DFT results

## interstitial H in the Si$_{4}$O$_{5}$N$_{2}$/Si(001) interface region, 2.4 Å into Si from interface 1, 2 Si bonds at q = +1, 1 Si bonds at q = -1
r2SCAN results
remark: one site in one model; shallow levels aren't counted; its depth differs with its charge
equilibrium trap charge state with E$_{F}$ at E$_{v}$ of Si: 1 e
stable charge state at the Si CBM: -1 e

## SiO$_{2}$ layer on Si(001), Si dangling bond (backed by three Si, a model of the Pb1 centre) with B in place of the Si near the interface, distance from interface 2 into the Si: 0.7 Å
HISS results
remark: one site in one model; shallow levels aren't counted
equilibrium trap charge state with E$_{F}$ at E$_{v}$ of Si: 0.00 e
stable charge state at the Si CBM: -1 e

## interstitial H near the interface of HfO$_{2}$/SiO$_{2}$ on Si(110), 2.7 Å into the amorphous SiO2 from interface 3, the second interface of SiO2 with HfO2, bonded to 1 O at charge +1, bonded to 2 Hf at charge -1
HSE06 results
remark: one site in one model; shallow levels aren't counted; its depth differs with its charge
equilibrium trap charge state with E$_{F}$ at E$_{v}$ of Si: 1 e
stable charge state at the Si CBM: -1 e

## an O vacancy near the interface of Hf0.5Zr0.5O2/SiO2 on Si(001), 0.1 Å into the amorphous SiO2 from interface 3, the second interface of SiO2 with Hf0.5Zr0.5O2, at a site bonded to 2 Hf + 1 Zr
r2SCAN results
remark: one site in one model; shallow levels aren't counted
equilibrium trap charge state with E$_{F}$ at E$_{v}$ of Si: 1 e
stable charge state at the Si CBM: 0.00 e

## interstitial H in the Si$_{3}$N$_{4}$/Si(001) interface region, 0.3 Å into Si from interface 2, 1 N bond(s) at q = +1, 1 Si bond(s) at q = -1
HISS results
remark: one site in one model; shallow levels aren't counted
equilibrium trap charge state with E$_{F}$ at E$_{v}$ of Si: 1 e
stable charge state at the Si CBM: -1 e

## O-vacancy center plus extra H in the near-interface region of the Al$_{2}$O$_{3}$/Si(001) structure, 0.2 Å into the amorphous Al2O3 from interface 1, the upper (001) face of Si against Al2O3
HSE06 results
remark: one site in one model; shallow levels aren't counted; its depth differs with its charge
equilibrium trap charge state with E$_{F}$ at E$_{v}$ of Si: 1 e
stable charge state at the Si CBM: -1 e